DFT results

We ran GFN1-xTB (tight binding) on ordered Ga0.75Al0.25P (space group R3m) and found that its volume is 22.2 Å³ per atom.